DFT results

## Y6BSe3S2 in C2/m, (010) surface, 5.9 Å film
PBEsol results
surface energy: 1.04 J/m²

## Fe$_2$Co$_3$Ge (10$\bar{1}$0) in P$\bar{3}$m1, slab thickness = 3.4 Å
PBEsol+SOC results
density of states within about 0.2 eV of the Fermi level: 0.989 states/eV per atom
largest spin moment on one atom: 2.936 μB
largest orbital moment on one atom, in size: 0.067 μB

## Ti6AuAs2 in P-62m, (10-10) surface, 18.2 Å film
HSE06 results
calculated band gap: 0.00 eV

## La$_7$Pt$_2$Te$_2$ in Imm2, Sr$_\text{La}$ (3-fold site), 1 of 21 replaced
r²SCAN results
density of states within about 0.4 eV of the Fermi level: 0.985 states/eV per atom

## tetragonal ZnBeTe2 in I-42d, #122, boron substitutional on zinc, 1 out of 8
r²SCAN results
substitution energy: 3.75 eV

## RuCuAl in F$\bar{4}$3m
PBEsol results
shear modulus (Hill average): 15.32 GPa
Young's modulus (Hill average): 44.55 GPa
elastic constant C11: 179.2 GPa
elastic constant C12: 151.8 GPa
elastic constant C44: 16.52 GPa

## Ti2Rh5Si in Pbam
LAK results
density of states within about 0.4 eV of the Fermi level: 0.374 states/eV per atom

## Sc$_4$S$_5$Se (010) in C2/m, slab thickness = 3.7 Å
rev-vdW-DF2 results
ionization energy: 6.24 eV

## ZrSn4S2Se8 in P3m1, neutral Sn vacancy (site 4 of 4), 45-atom cell, from the pure elements
PBEsol results
remark: doubtful: it includes the strain energy of another functional's geometry
formation energy: 4.46 eV

## Pb3 S1 Se1 Te1 in C2
BEEF-vdW results
remark: doubtful: it includes the strain energy of another functional's geometry
energy of mixing from Pb3SSe2 and Pb3STe2 in the C2/m structure: 9.824 meV/atom

## La$_2$Pd$_4$BiSb$_3$ in P$\bar{4}$m2, Cu$_\text{Pd}$ (site 2 of 3), 1 of 16 replaced
PBEsol results
density of states within about 0.4 eV of the Fermi level: 0.420 states/eV per atom

## Fe$_3$RuCo$_2$Ni$_2$ in Fmm2
HSE06 results
density of states within about 0.4 eV of the Fermi level: 0.399 states/eV per atom
spin polarisation near the Fermi level: -42.72 %
largest spin moment on one atom: 3.234 μB

## CsPdO$_6$I in P312
HSE06 results
electron effective mass: 1.87 electron masses

## Pd$_6$AgZn$_2$ in Fmmm
r²SCAN results
lattice constant a: 4.089 Å
lattice constant b: 10.66 Å
lattice constant c: 12.26 Å
density: 10.91 g/cm³
mean distance to the nearest neighbour: 2.653 Å
shortest distance between two atoms: 2.643 Å

## Cd3Zn4S7 in Cm, neutral Zn vacancy (site 4 of 4), 28-atom cell
r²SCAN results
mean outward shift of the defect site's first shell of neighbours: -0.037 Å
largest shift of a host atom: 0.104 Å

## K$_2$PuCl$_6$ (001) in C2/m, slab thickness = 12.0 Å
PBEsol results
remark: doubtful: the cells may differ in a second way, such as a distortion that only some of them made, so their differences needn't come from the stated change
electron affinity: 5.29 eV

## Li2TaO3 in Fddd, Cd substituting for Li (site 1 of 2), 6.25% Cd
SCAN results
remark: doubtful: a missing or small moment may come from starting with too little spin, or none
calculated gap between filled and empty levels: 0.000 eV

## LaY2ScO6 in Cm, (010) surface, 5.6 Å film
HSE06 results
electron affinity: 1.18 eV

## TaMoSi$_2$C$_4$ in P3m1
PBEsol results
lattice constant a: 3.134 Å
lattice constant c: 11.01 Å

## MgAl$_3$Sc$_2$Cd$_2$ in Immm
LAK results
remark: doubtful: it includes the strain energy of another functional's geometry
energy of mixing from Mg2ScCd and Al2ScCd in the I4/mmm structure: 18.39 meV/atom

## Y$_4$Ge$_2$N (001) in I4/mmm, slab thickness = 7.5 Å
HSE06 results
density of states within about 0.2 eV of the Fermi level: 0.629 states/eV per atom

## RuRh$_8$ (100) in I4/mmm, slab thickness = 8.0 Å
r²SCAN results
mean distance to the nearest neighbour: 2.567 Å
distance between the film's outermost nuclei: 6.484 Å
shortest distance between two atoms: 2.527 Å

## gadolinium niobate (010) in P2/c, slab thickness = 10.9 Å
r²SCAN results
magnetic moment: 1.17 μB per atom

## cobalt phosphosulfide (010) in Pmn2$_1$, slab thickness = 8.7 Å
LDA results
calculated band gap: 0.00 eV
experiment: bulk CoPS (pyrite-type derivative, tetragonal): band gap = 0.4 eV (298 K)